Computed values

At the DD-r2SCAN level, a N interstitial defect in monoclinic hafnium(IV) oxide (M_tot = 1 μ_B at q = 0, M_tot = 0 μ_B at q = -1) (remark: such barriers missed their lab check, and real ones can be far lower) shows a height of the crossing point above the initial-state minimum in the configuration coordinate diagram, electron capture at q = 0 of 0.76 eV and a Marcus barrier height for electron trapping at the defect with charge 0 of 0.43 eV.